First-principles data

At the r²SCAN level, amorphous W50Ta24B26 (remark: a learned potential made the glass; this method failed its lab check) shows a κ_tot(300 K) of 4.82 W m⁻¹ K⁻¹, a κ_el(300 K) of 4.27 W m⁻¹ K⁻¹ and a κ_lat at T = 300 K of 0.54 W m⁻¹ K⁻¹.